First-principles data

Sn₃GeC₄ (Cm)
functional: HSE06 hybrid DFT
remark: doubtful: it includes the strain energy of another functional's geometry
formation energy per atom: 0.78 eV per atom

PbAt₂ (P6₃mc), two-dimensional (2D) nanosheet, 1 layer
functional: mBEEF
remark: doubtful: it includes the strain energy of another functional's geometry
formation energy per atom: -0.86 eV per atom

MnAu₂Ag (I4̄m2)
functional: SevenNet-l3i5 (machine-learned potential)
formation energy per atom: -0.03 eV per atom

Cr₅Al (P4/mmm)
functional: DFT (PBEsol)
remark: doubtful
formation energy per atom: 0.00 eV per atom

SrGaTaO₅ (C2/c)
functional: DFT (PBEsol)
formation energy per atom: -2.78 eV per atom

Rh₆CrReAs₈ (Cm)
functional: DFT (PBEsol)
formation energy per atom: -0.40 eV per atom

Ba₃Au₂In₇ (R3̄m)
functional: HSE06 hybrid DFT
remark: doubtful: it includes the strain energy of another functional's geometry
formation energy per atom: -0.50 eV per atom

Zr₂TaRh (P4/mmm)
functional: HSE06 hybrid DFT
remark: doubtful: it includes the strain energy of another functional's geometry
formation energy per atom: -0.46 eV per atom

SrAu₂AgZn₂ (P3̄m1)
functional: optB88-vdW
formation energy per atom: -0.47 eV per atom

UPt₂Sn (P6₃/mmc)
functional: OFR2
remark: doubtful: it includes the strain energy of another functional's geometry
formation energy per atom: -0.56 eV per atom

Zr₂InGa₂ (P4/mbm)
functional: PET-OMAD-S (machine-learned potential)
formation energy per atom: -0.53 eV per atom

SnGeBi₄Te₈ (P2/m), two-dimensional (2D) nanosheet, 1 layer
functional: r2SCAN meta-GGA
remark: doubtful: it includes the strain energy of another functional's geometry
formation energy per atom: -0.21 eV per atom

Pb₄SnSe₂Te₃ (Imm2)
functional: r2SCAN+rVV10
remark: doubtful: it includes the strain energy of another functional's geometry
formation energy per atom: -0.50 eV per atom

SrCaAuZn (Amm2)
functional: r2SCAN-L
remark: doubtful: it includes the strain energy of another functional's geometry
formation energy per atom: -0.52 eV per atom

MgCdZn₂Te₄ (Pm)
functional: SevenNet-l3i5 (machine-learned potential)
formation energy per atom: -0.56 eV per atom

Ti₃Nb₂MoSi₂ (C2)
functional: DFT (PBEsol)
formation energy per atom: -0.49 eV per atom

CdHg₃Se₃S (R3m)
functional: r2SCAN meta-GGA
formation energy per atom: -0.35 eV per atom

Ni₂AuCu (P4mm)
functional: optB86b-vdW
remark: doubtful: it includes the strain energy of another functional's geometry
formation energy per atom: 0.07 eV per atom

Li₄Ta₇Nb₅O₃₂ (P1)
functional: vdW-DF-cx
formation energy per atom: -3.01 eV per atom

La₂Ni₄P₃ (I4̄m2)
functional: r2SCAN+rVV10
formation energy per atom: -1.02 eV per atom

Cs₂MgZnAg₂S₄ (C222)
functional: HSE06 hybrid DFT
formation energy per atom: -1.00 eV per atom

In₂Sb₂S₃Te₃ (Pm)
functional: rev-vdW-DF2
formation energy per atom: -0.29 eV per atom

CsRb₃TeSSe₄ (Cm)
functional: MS0
formation energy per atom: -0.93 eV per atom

FePd2SeS (Ima2)
functional: DFT (PBEsol)
formation energy per atom: -0.38 eV per atom

Na₂Nb₂Se₃S (P3m1)
functional: HSE06 hybrid DFT
remark: doubtful: it includes the strain energy of another functional's geometry
formation energy per atom: -1.22 eV per atom

Mg₂Cd₃STe₄ (Cm)
functional: PET-OMAD-S (machine-learned potential)
formation energy per atom: -0.62 eV per atom

InGaAl₆N₈ (P3m1)
functional: PBEsol+D3(BJ)
remark: doubtful: it includes the strain energy of another functional's geometry
formation energy per atom: -1.35 eV per atom

Fe₂PdMn₆ (C2/m)
functional: r2SCAN meta-GGA
remark: not the ground state; doubtful
formation energy per atom: 0.04 eV per atom

chalcopyrite copper indium ditelluride
functional: optPBE-vdW
formation energy per atom: -0.26 eV per atom
lab value: formation enthalpy -107.1 kJ/mol

Sc₃Ir₂Sn (P4/mmm)
functional: r2SCAN meta-GGA
formation energy per atom: -0.96 eV per atom

Lu4Sc2IrO12 (P1)
functional: DFT (PBEsol)
formation energy per atom: -3.01 eV per atom

Sc3Zr (Pmmn)
functional: r2SCAN+rVV10
remark: doubtful: it includes the strain energy of another functional's geometry
formation energy per atom: 0.00 eV per atom